Sc2HfPt3 [Immm] was studied in r²SCAN+SOC, where its density of states within about 0.2 eV of the Fermi energy equals 0.431 states/eV per atom.
InHg₂CsSe₄ [I222] was studied in DFT (PBEsol), where its softest optical mode frequency at q = 0 (negative if unstable) equals 21.97 cm^-1, its average ε_∞ equals 6.189 and its long-wavelength refractive index n_∞ averaged over polarisation directions equals 2.488.